ordered Hf$_{0.5}$Zr$_{0.5}$O$_{2}$ (#7), ($\mathrm{Ga_{Hf}}$–$\mathrm{H_{i}}$) defect complex, polar orthorhombic phase, Hf and Zr in alternate (001) planes, charge +1, spin 1/2, about C1 symmetry, nucleus: O with 1 Hf at 2.02 Å, 1 Zr at 2.14 Å and 1 O at 2.27 Å, with the most spin by DD-PBE0 on HSE06 geometries (remark: a lower, rearranged state exists) -> isotropic hyperfine interaction with the oxygen-17 nucleus -40.1 MHz, A$_{dip}$(¹⁷O) (A∥ = A$_{iso}$ + 2A_dip) -89.8 MHz, nuclear quadrupole coupling constant of ¹⁷O -9.61 MHz, integrated spin magnetization in the atom's Voronoi volume 0.567 electrons
α-Al2O3 (R-3c), Mg on Al's site next to Y on Al's site, charge +2, spin 3/2, about C1 symmetry, nucleus: O with 3 Al at 1.87 to 2.02 Å, 4.75 Å from the atom with the most spin by PBEsol on HSE06 geometries -> isotropic hyperfine interaction with the oxygen-17 nucleus -7.25 MHz, A$_{dip}$(¹⁷O) (A∥ = A$_{iso}$ + 2A_dip) -24.8 MHz, nuclear quadrupole coupling constant of ¹⁷O -7.16 MHz, integrated spin magnetization in the atom's Voronoi volume 0.470 electrons
monoclinic zirconium(IV) oxide, ($\mathrm{Cl_{O}}$–$\mathrm{Ta_{Zr}}$) defect complex, charge -1, spin 1/2, on the O site with 3 Zr at a mean 2.09 Å, about C1 symmetry, nucleus: O with 3 Zr at 2.12 to 2.18 Å and 1 Ta at 2.19 Å, 2.19 Å from the atom with the most spin by PBEsol on HSE06 geometries (remark: this charge is never the stable one) -> isotropic hyperfine interaction with the oxygen-17 nucleus -1.08 MHz, A$_{dip}$(¹⁷O) (A∥ = A$_{iso}$ + 2A_dip) -5.47 MHz, nuclear quadrupole coupling constant of ¹⁷O -0.93 MHz, integrated spin magnetization in the atom's Voronoi volume 0.053 electrons
m-hafnium(IV) oxide, ($\mathrm{Mg_{Hf}}$–$\mathrm{Ti_{Hf}}$) defect complex, charge -1, spin 1/2, about C1 symmetry, nucleus: O with 3 Hf at 2.05 to 2.19 Å, 2.61 Å from the atom with the most spin by r²SCAN on HSE06 geometries (remark: this charge is never the stable one; in a test radical the isotropic part was over 25% off the all-electron value) -> isotropic hyperfine interaction with the oxygen-17 nucleus -19.7 MHz, A$_{dip}$(¹⁷O) (A∥ = A$_{iso}$ + 2A_dip) -14.5 MHz
tetragonal rutile tin(IV) oxide, point defect $\mathrm{Mn_{Sn}}$, charge 0, spin 3/2, about D2h symmetry, nucleus: O with 1 Mn at 1.94 Å and 2 Sn at 2.08 to 2.09 Å, 1.94 Å from the atom with the most spin, mean of 4 alike by DD-PBE0 on HSE06 geometries -> isotropic hyperfine interaction with the oxygen-17 nucleus 1.09 MHz, A$_{dip}$(¹⁷O) (A∥ = A$_{iso}$ + 2A_dip) 3.46 MHz, nuclear quadrupole coupling constant of ¹⁷O 7.14 MHz, integrated spin magnetization in the atom's Voronoi volume -0.011 electrons
rutile germanium(IV) oxide, ($\mathrm{As_{Ge}}$–$\mathrm{v_{Ge}}$) defect complex, charge -2, spin 1/2, about C1 symmetry, nucleus: O with 2 Ge at 1.91 to 1.92 Å, with the most spin by DD-PBE0 on HSE06 geometries -> isotropic hyperfine interaction with the oxygen-17 nucleus -51.1 MHz, A$_{dip}$(¹⁷O) (A∥ = A$_{iso}$ + 2A_dip) -134 MHz, nuclear quadrupole coupling constant of ¹⁷O -13.6 MHz, integrated spin magnetization in the atom's Voronoi volume 0.896 electrons
β-gallium sesquioxide, ($\mathrm{Mg_{Ga}}$–$\mathrm{Ga_{i}}$) defect complex, charge +1, spin 1/2, on the Ga site with 6 O at a mean 2.00 Å, about C1 symmetry, nucleus: O with 3 Ga at 1.85 to 1.97 Å, 2.94 Å from the atom with the most spin by PBEsol on HSE06 geometries (remark: this charge is never the stable one) -> isotropic hyperfine interaction with the oxygen-17 nucleus -79.2 MHz, A$_{dip}$(¹⁷O) (A∥ = A$_{iso}$ + 2A_dip) -10.4 MHz, nuclear quadrupole coupling constant of ¹⁷O 5.68 MHz, integrated spin magnetization in the atom's Voronoi volume 0.075 electrons
antiferrodistortive strontium titanium trioxide, point defect $\mathrm{Rh_{Ti}}$, charge 0, spin 1/2, about C1 symmetry, nucleus: O with 1 Rh at 1.94 Å, 1 Ti at 2.01 Å and 2 Sr at 2.64 to 2.66 Å, 1.94 Å from the atom with the most spin by HSE06 (remark: some of the distortion may be the host's own) -> isotropic hyperfine interaction with the oxygen-17 nucleus -6.64 MHz, A$_{dip}$(¹⁷O) (A∥ = A$_{iso}$ + 2A_dip) -15.1 MHz, nuclear quadrupole coupling constant of ¹⁷O -5.51 MHz, η 0.51, integrated spin magnetization in the atom's Voronoi volume 0.088 electrons, atomic s spin population ρ$_{s}$ (PAW sphere) 0.001 electrons
A-type lanthanum sesquioxide, point defect $\mathrm{Sb_{La}}$, charge +1, spin 1/2, about C3v symmetry, nucleus: O with 1 Sb at 1.99 Å and 3 La at 2.44 to 2.45 Å, 1.99 Å from the atom with the most spin by DD-PBE0 on HSE06 geometries (remark: this charge is never the stable one) -> isotropic hyperfine interaction with the oxygen-17 nucleus 4.85 MHz, A$_{dip}$(¹⁷O) (A∥ = A$_{iso}$ + 2A_dip) 0.15 MHz, nuclear quadrupole coupling constant of ¹⁷O -4.14 MHz, integrated spin magnetization in the atom's Voronoi volume -0.007 electrons
wurtzite ZnO (P63mc), Rh on Zn's site, charge +2, spin 1/2, about Cs symmetry, nucleus: O with 1 Rh at 1.93 Å and 3 Zn at 2.00 to 2.09 Å, 1.93 Å from the atom with the most spin, mean of 2 alike by DD-PBE0 on HSE06 geometries -> isotropic hyperfine interaction with the oxygen-17 nucleus -34.3 MHz, A$_{dip}$(¹⁷O) (A∥ = A$_{iso}$ + 2A_dip) -23.0 MHz, nuclear quadrupole coupling constant of ¹⁷O 5.08 MHz, integrated spin magnetization in the atom's Voronoi volume 0.129 electrons
indium gallium zinc oxide (InGaZnO$_{4}$) (#10), ($\mathrm{N_{O}}$–$\mathrm{N_{O}}$) defect complex, Ga and Zn ordered in rows, charge +2, spin 1, on the O site with 2 Ga and 2 Zn at a mean 1.99 Å and the O site with 3 In and 1 Zn at a mean 2.12 Å, about C1 symmetry, nucleus: O with 2 Ga at 1.90 to 1.96 Å and 2 Zn at 2.02 to 2.10 Å, 3.64 Å from the atom with the most spin by PBEsol on HSE06 geometries (remark: the ground state is unsure) -> isotropic hyperfine interaction with the oxygen-17 nucleus -8.11 MHz, A$_{dip}$(¹⁷O) (A∥ = A$_{iso}$ + 2A_dip) -1.64 MHz, nuclear quadrupole coupling constant of ¹⁷O 3.31 MHz, integrated spin magnetization in the atom's Voronoi volume 0.019 electrons
rocksalt magnesium monoxide, ($\mathrm{Ga_{Mg}}$–$\mathrm{v_{Mg}}$) defect complex, charge 0, spin 1/2, about Cs symmetry, nucleus: O with 5 Mg at 2.00 to 2.06 Å, 3.05 Å from the atom with the most spin, mean of 2 alike by DD-PBE0 on HSE06 geometries (remark: HSE06, which gave the structure, may spread the hole too far) -> isotropic hyperfine interaction with the oxygen-17 nucleus -3.37 MHz, A$_{dip}$(¹⁷O) (A∥ = A$_{iso}$ + 2A_dip) -3.96 MHz, nuclear quadrupole coupling constant of ¹⁷O 1.19 MHz, integrated spin magnetization in the atom's Voronoi volume 0.021 electrons
Si2N2O (Cmc21), Mn on Si's site, charge -2, spin 5/2, about C1 symmetry, nucleus: O with 1 Si at 1.56 Å and 1 Mn at 1.92 Å, 1.92 Å from the atom with the most spin by r²SCAN on HSE06 geometries (remark: in a test radical the isotropic part was over 25% off the all-electron value) -> isotropic hyperfine interaction with the oxygen-17 nucleus -7.39 MHz, A$_{dip}$(¹⁷O) (A∥ = A$_{iso}$ + 2A_dip) -0.74 MHz
ZrSiO4 (I41/amd), Al on Si's site next to Al on Si's site, charge -1, spin 1/2, about Cs symmetry, nucleus: O with 1 Al at 1.73 Å and 2 Zr at 2.05 to 2.20 Å, 2.78 Å from the atom with the most spin, mean of 2 alike by r²SCAN on HSE06 geometries (remark: this charge is never the stable one; in a test radical the isotropic part was over 25% off the all-electron value) -> isotropic hyperfine interaction with the oxygen-17 nucleus -7.92 MHz, A$_{dip}$(¹⁷O) (A∥ = A$_{iso}$ + 2A_dip) -9.98 MHz
hafnon (hafnium(IV) silicate), ($\mathrm{Al_{Si}}$–$\mathrm{Ti_{Hf}}$) defect complex, charge 0, spin 1/2, about Cs symmetry, nucleus: O with 1 Si at 1.63 Å and 2 Hf at 2.11 to 2.29 Å, 2.85 Å from the atom with the most spin, mean of 2 alike by DD-PBE0 on HSE06 geometries -> isotropic hyperfine interaction with the oxygen-17 nucleus -3.33 MHz, A$_{dip}$(¹⁷O) (A∥ = A$_{iso}$ + 2A_dip) -3.50 MHz, integrated spin magnetization in the atom's Voronoi volume 0.017 electrons
anatase titanium(IV) oxide, ($\mathrm{Y_{Ti}}$–$\mathrm{H_{i}}$) defect complex, charge +1, spin 1/2, about Cs symmetry, nucleus: O with 3 Ti at 1.92 to 2.00 Å, 2.67 Å from the atom with the most spin, mean of 2 alike by r²SCAN on HSE06 geometries (remark: a lower, rearranged state exists; in a test radical the isotropic part was over 25% off the all-electron value) -> isotropic hyperfine interaction with the oxygen-17 nucleus -12.0 MHz, A$_{dip}$(¹⁷O) (A∥ = A$_{iso}$ + 2A_dip) -7.89 MHz
cubic Y2O3 (Ia-3), interstitial O next to interstitial O, charge -1, spin 1/2, about C1 symmetry, nucleus: O with 1 O at 2.22 Å and 4 Y at 2.26 to 2.36 Å, 2.22 Å from the atom with the most spin by PBEsol on HSE06 geometries (remark: this charge is never the stable one) -> isotropic hyperfine interaction with the oxygen-17 nucleus -49.4 MHz, A$_{dip}$(¹⁷O) (A∥ = A$_{iso}$ + 2A_dip) -55.8 MHz, nuclear quadrupole coupling constant of ¹⁷O -5.46 MHz, integrated spin magnetization in the atom's Voronoi volume 0.364 electrons
α-quartz SiO2 (P3221), Al on Si's site next to interstitial K, charge +1, spin 1/2, about C1 symmetry, nucleus: O with 1 Si at 1.63 Å, 1 Al at 1.75 Å and 1 K at 2.87 Å, 2.37 Å from the atom with the most spin by HSE06 (remark: HSE06, which gave the structure, may spread the hole too far) -> isotropic hyperfine interaction with the oxygen-17 nucleus -34.6 MHz, A$_{dip}$(¹⁷O) (A∥ = A$_{iso}$ + 2A_dip) -58.0 MHz, nuclear quadrupole coupling constant of ¹⁷O 5.75 MHz, η 0.60, integrated spin magnetization in the atom's Voronoi volume 0.350 electrons, atomic s spin population ρ$_{s}$ (PAW sphere) 0.007 electrons